Relaxed structures from a DFT study of these cases, among others:
- the reaction NH2(surface) + HCl(g) → Cl(surface) + NH3(g) on AlN(0001), with NH2 on three in four of the top Al atoms and NH3 on the rest, after replacing 1.0 NH2 per nm² by Cl
- the reaction NH2(surface) + 1/2 Cl2(g) → Cl(surface) + 1/2 N2(g) + H2(g) on AlN(0001), with NH2 on three in four of the top Al atoms and NH3 on the rest, after replacing 1.0 NH2 per nm² by Cl
- the reaction NH2(surface) + HCl(g) → Cl(surface) + NH3(g) on AlN(0001), with NH2 on three in four of the top Al atoms and NH3 on the rest, after replacing 3.0 NH2 per nm² by Cl
- the reaction NH2(surface) + 1/2 Cl2(g) → Cl(surface) + 1/2 N2(g) + H2(g) on AlN(0001), with NH2 on three in four of the top Al atoms and NH3 on the rest, after replacing 3.0 NH2 per nm² by Cl
- the removal of one surface atom as AlCl3(g) on AlN(0001), with NH2 on three in four of the top Al atoms and NH3 on the rest, after replacing 3.0 NH2 per nm² by Cl
- the reaction NH2(surface) + HCl(g) → Cl(surface) + NH3(g) on AlN(0001), with NH2 on three in four of the top Al atoms and NH3 on the rest, after replacing 6.0 NH2 per nm² by Cl
- the reaction NH2(surface) + 1/2 Cl2(g) → Cl(surface) + 1/2 N2(g) + H2(g) on AlN(0001), with NH2 on three in four of the top Al atoms and NH3 on the rest, after replacing 6.0 NH2 per nm² by Cl
- the removal of one surface atom as AlCl3(g) on AlN(0001), with NH2 on three in four of the top Al atoms and NH3 on the rest, after replacing 6.0 NH2 per nm² by Cl

They can include metastable forms and reference structures, such as a clean host or a free molecule. Learned potentials proposed many of the starting structures, and made any amorphous part.

The surface at one coverage (Al48ClH34N59), relaxed in r2SCAN+rVV10 with the first 57 atoms held:
142
Lattice="10.7517 0 0 -5.3759 9.3113 0 0 0 31" pbc="T T F"
H 1.787 0.009 2
H -0.886 1.552 2
H 1.786 3.095 2
H 7.163 3.113 2
H 4.49 4.656 2
H 1.787 6.216 2
H 7.163 6.199 2
H -0.885 7.759 2
H 1.787 9.303 2
N 7.169 0.002 3.022
N 4.48 1.552 3.023
N 9.854 1.552 3.022
N 1.793 3.106 3.022
N 7.169 3.103 3.022
N -0.896 4.656 3.023
N 4.478 4.656 3.022
N -3.583 6.209 3.023
N 1.793 6.206 3.022
N -0.897 7.76 3.023
N 4.48 7.759 3.023
N -3.583 9.31 3.023
Al 3.621 0.063 3.587
Al 0.896 1.552 3.617
Al 6.199 1.552 3.587
Al 3.62 3.041 3.587
Al -1.755 3.167 3.587
Al 0.823 4.656 3.587
Al 6.272 4.656 3.617
Al -1.755 6.144 3.587
Al 3.62 6.271 3.587
Al 0.896 7.76 3.617
Al 6.199 7.759 3.587
Al 3.621 9.248 3.587
N 3.584 0 5.482
N 8.96 0 5.482
N 0.896 1.552 5.482
N 6.272 1.552 5.482
N -1.792 3.104 5.482
N 3.584 3.104 5.482
N 0.896 4.656 5.482
N 6.272 4.656 5.482
N -1.792 6.207 5.482
N 3.584 6.207 5.482
N -4.48 7.759 5.482
N 0.896 7.759 5.482
Al 1.792 0 6.07
Al 7.168 0 6.07
Al -0.896 1.552 6.07
Al 4.48 1.552 6.07
Al 1.792 3.104 6.07
Al 7.168 3.104 6.07
Al -0.896 4.656 6.07
Al 4.48 4.656 6.07
Al -3.584 6.207 6.07
Al 1.792 6.207 6.07
Al -0.896 7.759 6.07
Al 4.48 7.759 6.07
N 1.792 0.005 7.949
N -0.891 1.549 7.948
N 7.165 3.108 7.946
N 7.166 6.204 7.948
N -0.891 7.76 7.949
N 1.789 9.306 7.949
N 4.478 1.553 7.955
N 1.788 3.101 7.953
N -0.894 4.655 7.957
N 4.482 4.657 7.952
N 1.79 6.21 7.961
N 4.481 7.758 7.958
Al 8.956 0.004 8.565
Al 0.896 1.55 8.585
Al 6.276 1.552 8.558
Al 3.579 3.108 8.568
Al 8.957 3.097 8.558
Al 0.898 4.651 8.567
Al 6.272 4.656 8.58
Al -1.794 6.212 8.563
Al 3.588 6.204 8.566
Al -4.471 7.761 8.564
Al 0.892 7.764 8.581
Al -1.794 9.307 8.565
N 8.955 0 10.444
N 6.277 1.549 10.431
N 3.575 3.108 10.449
N 8.958 3.096 10.432
N -1.791 6.212 10.439
N -4.47 7.763 10.442
N -1.789 9.308 10.445
N 0.897 1.551 10.461
N 0.897 4.66 10.465
N 6.27 4.657 10.455
N 3.583 6.208 10.463
N 0.894 7.757 10.47
Al 4.487 1.554 10.982
Al -0.914 4.652 10.987
Al 1.792 6.213 11.011
Al 4.49 7.769 10.994
Al 1.8 0.008 11.083
Al 7.168 0.006 11.092
Al 9.854 1.548 11.078
Al 1.786 3.096 11.099
Al 7.168 3.104 11.072
Al 4.489 4.642 11.094
Al 7.164 6.203 11.077
Al -0.904 7.763 11.094
N 1.887 0.094 12.938
N 7.148 0.092 12.939
N 9.889 1.464 12.934
N 4.52 1.584 12.915
N 1.651 3.083 12.936
N 7.234 3.143 12.928
N 4.562 4.543 12.938
N -1.01 4.604 12.922
N 7.098 6.248 12.934
N -0.979 7.736 12.933
N 4.602 7.811 12.928
H 5.366 1.095 13.241
H -0.078 2.035 13.249
H 4.546 2.573 13.217
H -1.884 4.084 13.167
H 5.482 7.324 13.197
H 4.631 8.81 13.209
H 1.053 0.508 13.341
H 3.665 1.122 13.255
H 7.216 2.198 13.307
H 6.38 3.563 13.291
H -0.193 4.109 13.292
H -1.051 5.549 13.308
Cl 1.776 6.198 13.257
H -2.815 6.718 13.277
H 8.037 0.26 13.392
H 9.088 1.867 13.405
H 1.984 2.261 13.421
H 3.679 4.627 13.42
H 5.18 5.217 13.377
H 7.133 5.332 13.366
H 3.812 7.357 13.383
H -3.413 8.506 13.398
H -1.47 8.463 13.431
H 1.375 8.601 13.404
H 1.914 3.894 13.474
H -0.174 7.471 13.479

The surface at one coverage (Al48Cl3H30N57), relaxed in r2SCAN+rVV10 with the first 57 atoms held:
138
Lattice="10.7517 0 0 -5.3759 9.3113 0 0 0 31" pbc="T T F"
H 1.787 0.009 2
H -0.886 1.552 2
H 1.786 3.095 2
H 7.163 3.113 2
H 4.49 4.656 2
H 1.787 6.216 2
H 7.163 6.199 2
H -0.885 7.759 2
H 1.787 9.303 2
N 7.169 0.002 3.022
N 4.48 1.552 3.023
N 9.854 1.552 3.022
N 1.793 3.106 3.022
N 7.169 3.103 3.022
N -0.896 4.656 3.023
N 4.478 4.656 3.022
N -3.583 6.209 3.023
N 1.793 6.206 3.022
N -0.897 7.76 3.023
N 4.48 7.759 3.023
N -3.583 9.31 3.023
Al 3.621 0.063 3.587
Al 0.896 1.552 3.617
Al 6.199 1.552 3.587
Al 3.62 3.041 3.587
Al -1.755 3.167 3.587
Al 0.823 4.656 3.587
Al 6.272 4.656 3.617
Al -1.755 6.144 3.587
Al 3.62 6.271 3.587
Al 0.896 7.76 3.617
Al 6.199 7.759 3.587
Al 3.621 9.248 3.587
N 3.584 0 5.482
N 8.96 0 5.482
N 0.896 1.552 5.482
N 6.272 1.552 5.482
N -1.792 3.104 5.482
N 3.584 3.104 5.482
N 0.896 4.656 5.482
N 6.272 4.656 5.482
N -1.792 6.207 5.482
N 3.584 6.207 5.482
N -4.48 7.759 5.482
N 0.896 7.759 5.482
Al 1.792 0 6.07
Al 7.168 0 6.07
Al -0.896 1.552 6.07
Al 4.48 1.552 6.07
Al 1.792 3.104 6.07
Al 7.168 3.104 6.07
Al -0.896 4.656 6.07
Al 4.48 4.656 6.07
Al -3.584 6.207 6.07
Al 1.792 6.207 6.07
Al -0.896 7.759 6.07
Al 4.48 7.759 6.07
N 1.793 0.005 7.948
N -0.893 1.552 7.95
N 1.789 3.101 7.944
N 4.485 4.656 7.946
N 1.79 6.212 7.946
N 4.481 1.55 7.956
N 7.165 3.106 7.958
N -0.898 4.655 7.957
N 7.166 6.204 7.952
N -0.893 7.757 7.957
N 4.481 7.761 7.953
N 1.789 9.309 7.957
Al 8.964 0.002 8.564
Al 0.896 1.553 8.581
Al 6.271 1.552 8.564
Al 3.58 3.11 8.56
Al 8.962 3.098 8.567
Al 0.902 4.656 8.56
Al 6.267 4.66 8.582
Al -1.798 6.206 8.569
Al 3.583 6.204 8.564
Al -4.474 7.763 8.566
Al 0.898 7.753 8.575
Al -1.796 9.31 8.566
N 8.957 0 10.448
N 0.894 1.553 10.449
N 3.581 3.106 10.43
N 0.899 4.659 10.432
N 3.581 6.205 10.435
N -4.473 7.766 10.438
N 6.273 1.551 10.465
N 8.956 3.099 10.456
N 6.271 4.652 10.465
N -1.793 6.208 10.461
N 0.895 7.76 10.464
N -1.785 9.306 10.455
Al 4.466 1.563 11.013
Al 7.169 3.111 11.03
Al -0.886 4.653 11.002
Al 4.486 7.75 11.004
Al -0.897 7.758 11.03
Al 1.8 9.305 11.032
Al 1.789 0.008 11.095
Al -0.881 1.54 11.103
Al 1.787 3.103 11.069
Al 4.473 4.657 11.094
Al 1.797 6.197 11.097
Al 7.151 6.215 11.105
N 1.839 0.159 12.924
N -0.806 1.425 12.932
N 4.38 1.652 12.937
N 1.683 3.154 12.921
N -0.792 4.574 12.934
N 4.374 4.57 12.931
N 1.859 6.179 12.93
N 7.012 6.257 12.936
N 4.522 7.705 12.926
H 3.497 1.191 13.215
H 4.351 2.662 13.194
Cl 7.144 3.117 13.239
H 0.099 4.059 13.151
H 5.386 7.18 13.192
Cl -0.948 7.769 13.241
Cl 1.837 9.278 13.213
H 0.928 0.37 13.32
H 1.732 2.203 13.282
H 2.487 3.619 13.334
H -1.58 4.065 13.335
H 3.665 5.204 13.293
H 3.685 7.228 13.278
H 4.549 8.667 13.284
H 5.159 1.202 13.414
H 9.065 1.431 13.428
H -0.186 2.065 13.409
H 1.618 5.331 13.42
H 7.066 5.358 13.395
H -0.758 5.504 13.351
H -3.075 6.848 13.412
H 1.421 6.947 13.417
H 5.218 4.756 13.45
H -3.105 8.757 13.489

The surface at one coverage (Al48Cl6H24N54), relaxed in r2SCAN+rVV10 with the first 57 atoms held:
132
Lattice="10.7517 0 0 -5.3759 9.3113 0 0 0 31" pbc="T T F"
H 1.787 0.009 2
H -0.886 1.552 2
H 1.786 3.095 2
H 7.163 3.113 2
H 4.49 4.656 2
H 1.787 6.216 2
H 7.163 6.199 2
H -0.885 7.759 2
H 1.787 9.303 2
N 7.169 0.002 3.022
N 4.48 1.552 3.023
N 9.854 1.552 3.022
N 1.793 3.106 3.022
N 7.169 3.103 3.022
N -0.896 4.656 3.023
N 4.478 4.656 3.022
N -3.583 6.209 3.023
N 1.793 6.206 3.022
N -0.897 7.76 3.023
N 4.48 7.759 3.023
N -3.583 9.31 3.023
Al 3.621 0.063 3.587
Al 0.896 1.552 3.617
Al 6.199 1.552 3.587
Al 3.62 3.041 3.587
Al -1.755 3.167 3.587
Al 0.823 4.656 3.587
Al 6.272 4.656 3.617
Al -1.755 6.144 3.587
Al 3.62 6.271 3.587
Al 0.896 7.76 3.617
Al 6.199 7.759 3.587
Al 3.621 9.248 3.587
N 3.584 0 5.482
N 8.96 0 5.482
N 0.896 1.552 5.482
N 6.272 1.552 5.482
N -1.792 3.104 5.482
N 3.584 3.104 5.482
N 0.896 4.656 5.482
N 6.272 4.656 5.482
N -1.792 6.207 5.482
N 3.584 6.207 5.482
N -4.48 7.759 5.482
N 0.896 7.759 5.482
Al 1.792 0 6.07
Al 7.168 0 6.07
Al -0.896 1.552 6.07
Al 4.48 1.552 6.07
Al 1.792 3.104 6.07
Al 7.168 3.104 6.07
Al -0.896 4.656 6.07
Al 4.48 4.656 6.07
Al -3.584 6.207 6.07
Al 1.792 6.207 6.07
Al -0.896 7.759 6.07
Al 4.48 7.759 6.07
N 1.792 0.002 7.944
N 9.852 1.549 7.95
N -0.901 4.65 7.945
N 1.798 6.21 7.948
N 7.166 6.208 7.948
N 4.481 1.555 7.953
N 1.794 3.097 7.952
N 7.161 3.107 7.958
N 4.485 4.662 7.954
N -0.89 7.759 7.952
N 4.479 7.763 7.963
N 1.788 9.309 7.961
Al 0.898 1.552 8.541
Al 3.581 3.109 8.539
Al 3.582 -0.001 8.562
Al 8.956 0.001 8.568
Al 6.268 1.552 8.57
Al -1.792 3.107 8.56
Al 0.896 4.651 8.611
Al 6.276 4.666 8.575
Al -1.79 6.203 8.567
Al 3.579 6.21 8.572
Al 0.897 7.747 8.58
Al -4.473 7.762 8.571
N 3.588 0.002 10.437
N 0.831 1.465 10.418
N 3.687 3.12 10.434
N 0.856 4.71 10.43
N -1.81 6.215 10.443
N -4.482 7.772 10.447
N 8.947 0.004 10.473
N 6.266 1.559 10.466
N 8.948 3.102 10.452
N 6.278 4.669 10.461
N 3.584 6.219 10.477
N 0.903 7.767 10.469
H 1.185 2.361 10.77
H 2.728 3.269 10.768
Al -0.864 4.661 11.004
Al 1.764 6.153 11.047
Al -0.898 7.752 11.029
Al 4.492 7.769 11.03
Al 4.479 1.526 11.073
Al 9.819 1.561 11.056
Al 7.164 3.118 11.052
Al 4.511 4.696 11.069
Al -3.583 6.224 11.102
Al -3.567 9.301 11.127
Al 1.779 9.31 11.053
N -1 4.715 12.94
N -3.501 6.266 12.937
N -1.01 7.812 12.934
N -3.472 9.306 12.938
N 4.407 1.522 12.973
N 4.572 7.812 12.972
Cl -0.7 1.639 13.22
Cl 7.191 3.153 13.207
Cl 4.378 4.614 13.231
H -1.864 5.219 13.207
Cl 1.717 6.128 13.244
H -1.665 7.068 13.204
Cl 1.758 9.301 13.221
H 3.884 2.349 13.267
H -1.055 3.783 13.348
H -0.185 5.178 13.347
H 5.45 8.274 13.252
H 1.262 0.642 13.381
H 5.337 1.687 13.361
H 4.563 6.87 13.368
H -3.655 7.18 13.354
H -0.109 7.599 13.361
H 3.791 8.326 13.385
H 6.756 5.567 13.475
Al 3.528 0.014 13.719
Cl -1.687 9.296 15.829

The surface at one coverage (Al48Cl9H18N51), relaxed in r2SCAN+rVV10 with the first 57 atoms held:
126
Lattice="10.7517 0 0 -5.3759 9.3113 0 0 0 31" pbc="T T F"
H 1.787 0.009 2
H -0.886 1.552 2
H 1.786 3.095 2
H 7.163 3.113 2
H 4.49 4.656 2
H 1.787 6.216 2
H 7.163 6.199 2
H -0.885 7.759 2
H 1.787 9.303 2
N 7.169 0.002 3.022
N 4.48 1.552 3.023
N 9.854 1.552 3.022
N 1.793 3.106 3.022
N 7.169 3.103 3.022
N -0.896 4.656 3.023
N 4.478 4.656 3.022
N -3.583 6.209 3.023
N 1.793 6.206 3.022
N -0.897 7.76 3.023
N 4.48 7.759 3.023
N -3.583 9.31 3.023
Al 3.621 0.063 3.587
Al 0.896 1.552 3.617
Al 6.199 1.552 3.587
Al 3.62 3.041 3.587
Al -1.755 3.167 3.587
Al 0.823 4.656 3.587
Al 6.272 4.656 3.617
Al -1.755 6.144 3.587
Al 3.62 6.271 3.587
Al 0.896 7.76 3.617
Al 6.199 7.759 3.587
Al 3.621 9.248 3.587
N 3.584 0 5.482
N 8.96 0 5.482
N 0.896 1.552 5.482
N 6.272 1.552 5.482
N -1.792 3.104 5.482
N 3.584 3.104 5.482
N 0.896 4.656 5.482
N 6.272 4.656 5.482
N -1.792 6.207 5.482
N 3.584 6.207 5.482
N -4.48 7.759 5.482
N 0.896 7.759 5.482
Al 1.792 0 6.07
Al 7.168 0 6.07
Al -0.896 1.552 6.07
Al 4.48 1.552 6.07
Al 1.792 3.104 6.07
Al 7.168 3.104 6.07
Al -0.896 4.656 6.07
Al 4.48 4.656 6.07
Al -3.584 6.207 6.07
Al 1.792 6.207 6.07
Al -0.896 7.759 6.07
Al 4.48 7.759 6.07
N 1.789 0.001 7.952
N -0.891 1.552 7.952
N 4.479 1.554 7.953
N 1.79 3.101 7.952
N 7.165 3.105 7.952
N -0.897 4.657 7.953
N 4.485 4.655 7.952
N 1.789 6.208 7.952
N 7.166 6.205 7.952
N -0.891 7.759 7.952
N 4.479 7.761 7.953
N 1.79 9.309 7.952
Al 3.584 0 8.565
Al 8.96 0.002 8.568
Al 0.898 1.551 8.574
Al 6.27 1.551 8.568
Al -1.792 3.104 8.565
Al 3.584 3.106 8.568
Al 0.894 4.654 8.568
Al 6.274 4.655 8.574
Al -1.792 6.21 8.568
Al 3.584 6.208 8.565
Al 0.898 7.758 8.574
Al 6.27 7.758 8.568
N 3.584 -0.001 10.44
N -1.792 3.103 10.44
N 3.584 6.207 10.44
N 8.957 0.007 10.452
N 6.268 1.546 10.452
N 0.903 1.551 10.456
N 3.581 3.111 10.452
N 0.892 4.65 10.452
N 6.279 4.655 10.457
N -1.795 6.215 10.452
N 0.904 7.759 10.457
N 6.268 7.753 10.452
Al 7.168 0.001 11.049
Al 1.792 3.104 11.049
Al -3.584 6.208 11.049
Al -0.892 1.558 11.065
Al 4.472 1.553 11.061
Al 7.171 3.096 11.065
Al -0.904 4.657 11.061
Al 4.484 4.662 11.065
Al 1.795 6.2 11.065
Al -0.892 7.765 11.065
Al 4.472 7.761 11.061
Al -3.581 9.304 11.065
N 7.168 0 12.98
N 1.792 3.104 12.98
N -3.584 6.207 12.98
Cl -0.843 1.583 13.198
Cl 4.425 1.582 13.194
Cl 7.168 3.041 13.198
Cl -0.951 4.686 13.194
Cl 4.533 4.687 13.198
Cl 1.792 6.145 13.198
Cl -0.843 7.79 13.198
Cl 4.425 7.79 13.194
Cl -3.584 9.248 13.198
H 6.347 0.489 13.347
H 8.001 0.465 13.348
H 1.778 2.149 13.347
H 0.971 3.593 13.347
H 2.625 3.569 13.348
H 7.153 5.252 13.347
H -2.751 6.672 13.348
H 6.348 6.697 13.347
H 1.778 8.356 13.347
